Computed values

DFT-PBE run on ScInN2 (scandium indium nitride) in P4/mmm, [001], [110] shear strain component = +3.6% finished: calculated bandgap = 0.42 eV
DFT-HSE06 run on Li4Zn4AsP3 in P-43m finished: calculated bandgap = 1.59 eV
RPBE run on wurtzite boron phosphide, +3% axial strain in the [0001] direction finished: calculated bandgap = 1.24 eV [lab value: unstrained BP (zinc blende, F-43m): band gap 2.0 eV]
HSE06@PBE run on rhombohedral potassium niobium oxide, (0001) in-plane biaxial strain of -1.5% finished: calculated bandgap = 3.90 eV
DFT (LDA) run on HfNbSi (hafnium niobium silicide) in P3m1 finished: calculated bandgap = 0.00 eV
PBEsol+D3 run on rock-salt InN in Fm-3m finished: calculated bandgap = 0.15 eV [lab value: InN (phase not stated): band gap 0.7 eV (approximate, revised value)]
vdW-DF run on NaNCO in R3m, (11-20) in-plane biaxial strain of +2% finished: calculated bandgap = 4.45 eV
DFT-HSE06 run on BeZnS2 (beryllium zinc sulfide) in P-4m2 finished: calculated bandgap = 4.13 eV
HSE06@PBE run on magnesium telluride (MgTe) in Cmc2_1 finished: calculated bandgap = 3.27 eV [lab value: MgTe (phase not stated): band gap 3.5 eV (approximate value)]
DFT-PBEsol run on MgZnSe2 (magnesium zinc selenide) in R-3m, -1.2% axial strain in the [0001] direction finished: calculated bandgap = 0.30 eV
DFT-HSE06 run on AlBN2 in P-4m2 finished: calculated bandgap = 4.40 eV
vdW-DF-cx run on WMoN (tungsten molybdenum nitride) in I-4m2 finished: calculated bandgap = 0.00 eV